transition-state theory on r2SCAN+rVV10 gives the reaction Si-O + H2 → Si-H + H-O of one molecule with one Si-O bond in MgSiO3 (amorphous) (single site picked for low TS energy, d(Si–O) = 1.56 Å, attacked Si coordination 4 O, leaving O coordination 1 Si + 1 Mg, ∠Si–O–Mg = 144°) (remark: not checked against measurements; a learned potential made the glass; includes the molecule's move from another atom, where it may react more easily; the attacked bond doesn't fully break; no tunnelling or back reaction) a log10 of the prefactor in s⁻¹ (including the zero-point term, 25 °C) of 13.0, a log10 of the prefactor in s⁻¹ (including the zero-point term, 400 °C) of 12.5 and a log10 of the prefactor in s⁻¹ (including the zero-point term, 900 °C) of 12.3. transition-state theory on r2SCAN+rVV10 predicts that the reaction Si-O + HBr → Si-Br + H-O of one molecule with one Si-O bond in hydrogen-free a-SiOC containing 9 at.% carbon (Si42C10O64 cell) (scission of one 1.68 Å bond chosen for its low-lying transition state, with 3 O and 1 C around the attacked silicon and 2 Si subtending 125° at the leaving oxygen) (remark: not checked against measurements; the glass is a bond-switching model; no tunnelling or back reaction) has a log10 of the prefactor in s⁻¹ (including the zero-point term, 900 °C) of 11.4.